At the CCSD(T)//ωB97X-D3(BJ) level, the electron-induced loss of a singly charged oxygen cation from gas-phase SeO₂F₂ leaving neutral SeOF₂ and 2 free electrons (remark: not checked against measurements) shows a thermochemical threshold energy at 0 K of 15.73 eV.
At the scalar-relativistic Hartree-Fock level, a pair of neutral H and Cd atoms in vacuum (lowest electronic state found, relative to the separate atoms) (remark: not checked against measurements) shows an interaction energy (0.05 Å apart) of 9011.9 eV, an interaction energy (0.07 Å apart) of 5629.0 eV, an interaction energy (0.1 Å apart) of 3274.7 eV, an interaction energy (0.125 Å apart) of 2262.5 eV, an interaction energy (0.15 Å apart) of 1644.0 eV and an interaction energy (0.2 Å apart) of 972.4 eV.
According to B3LYP-D4/C-PCM with no outer waters, [Hf(C₄H₃O₆)(OH)₂(H₂O)]− in water (distorted octahedral, singlet, ligand bound by 1 alcohol O and 2 carboxyl O, protonated at alcohol O; ligand, in any protonation state: L-tartrate) has a O-H bond length of the most positive H of 0.972 Å, a zero-point energy of 334.0 kJ/mol and a coordination number of Hf of 6.
According to r2SCAN+rVV10, polar orthorhombic (Pca21) HfO₂ with N on 3.12% of the anion sites and compensating vacancies on 1.56% of the O sites (stress-free, Hf32O61N2 cell) (remark: not checked against measurements) has a Hill bulk modulus of 232 GPa and a Hill shear modulus of 116 GPa.
At the ωB97M-V//ωB97X-D3(BJ) level, the gas-phase dissociation YCl2(NEtMe) → YCl2 + NEtMe (remark: not checked against measurements) shows a bond dissociation energy at 0 K of 3.80 eV.
According to r2SCAN+rVV10, H₂O on the clean bixbyite Y₂O₃(111) surface (coverage 0.52 per nm², intact) (remark: at best metastable, as a reacted form is lower in r2SCAN+rVV10) has a net Bader charge on the adsorbate of -0.06 e and a vacuum level shift on adsorption of -0.08 eV.
According to DD-r2SCAN, a B_C-Hᵢ pair in 4H-silicon carbide (in its lowest form at each charge) (remark: not checked against measurements) has a relaxation volume (charge 0) of 6.3 Å³, a slope of the formation energy with tensile biaxial strain in the (001) plane (charge 0) of -160 meV/%, a slope of the formation energy with tensile strain under uniaxial stress along [100] (charge 0, minimum over orientations) of -83 meV/% and a slope of the formation energy with tensile strain under uniaxial stress along [100] (charge 0, maximum over orientations) of -54 meV/%.
According to rev-vdW-DF2, COOH* → COH* + O* on Ru(101̄1) has a O-C distance in the transition state (breaking bond) of 1.84 Å, a magnitude of the transition state's imaginary frequency (rigid slab) of 510 cm-1, a net Bader charge on the adsorbate in the transition state of -0.89 e and a zero-point correction to the forward barrier of -0.06 eV.
According to r2SCAN, an O vacancy holding one H in amorphous In-Zn oxide (In:Zn = 1:1) (charge +1, with H bonded to In at 1.76 Å, In at 2.44 Å, and 2.39 Å from the nearest O) (remark: a learned potential made the glass; this method's wavenumbers just missed their lab check) has a highest harmonic wavenumber of H of 1635 cm-1 and a Bader charge of H of -0.38 e.
According to optB88-vdW on rev-vdW-DF2 geometries, an ordered monolayer of the thiol C8H18S (R-SH → RS* + ½ H2, R = octyl) on bare Co(0001) (5.44 molecules per nm², 2 per cell) (remark: not checked against measurements; noisy by about 0.05 eV) has a work function of the uncoated surface of 5.23 eV.
At the HSE06 on r2SCAN geometries level, an O atom (bonded to 1 In and 3 Ga; 3.57 Å from the defect) at interstitial H (charge -1; as H on metal; nearest metals In at 1.7 Å, Zn at 3.0 Å, Ga at 3.2 Å, Zn at 3.4 Å and Zn at 3.5 Å) in InGaZnO₄ (amorphous, quench rate = 270 K/ps) (remark: such values missed their lab check; a learned potential made the glass; usually not the lowest form at this charge) shows a quadrupole coupling C_Q of ¹⁷O of 2.43 MHz.
According to ωB97M-V/SMD//B3LYP-D4, the transition state in the aqueous cleavage of the Si-H bond of SiH2(SiH3)-H (a cluster model of silicon) by water (3 further explicit waters, in pure water, direct path with no adduct; at this point: Si-O forms, Si-H breaks and 4 H transfers) has a Si-H Wiberg bond order (bond to the leaving group) of 0.58, an intrinsic atomic orbital charge on the central Si of 0.62 e, an intrinsic atomic orbital charge on the leaving H of -0.32 e and a Si-O Wiberg bond order (forming bond) of 0.44.